First-principles data

Within r2SCAN meta-GGA, tetragonal SnNi2Ti2 (P4/mbm, #127) is found to have an atomic volume of 15 A^3/atom. monoclinic GaZnLiSe3 (Cm, #8) was studied in r2SCAN meta-GGA, where its magnetic moment equals 0.0 μB/atom. monoclinic MoTiLaCaO6 (Pc, #7) was studied in r2SCAN meta-GGA, where its formation energy from the elements equals -3.1 eV/atom. Within r²SCAN+U, Fe3O(BO3)2 (P-1) is found to have a calculated density of 3.24 g/cc. As measured, VBr2 (hexagonal, P-3m1) has a density of 4.58 g/cm³. Within r²SCAN+U, orthorhombic vanadium(II) bromide (Pnnm, #58) is found to have a calculated density of 4.57 g/cc. orthorhombic Ga4AuCuLa2 (Amm2, #38) was studied in r²SCAN+rVV10, where its formation energy from the elements equals -0.7 eV/atom. NaLa6FeI12 (R-3) was studied in r²SCAN+rVV10, where its formation energy from the elements equals -1.5 eV/atom. Within GGA-PBE, MnSiO2(OH)2 (P42cm) is found to have a maximum local moment m_max of 3.92 μB, a volume magnetization μ_0M of 0.00 T and a magnetic energy difference ΔE = E_other − E_FM (lowest-energy other order) of -24 meV per magnetic atom.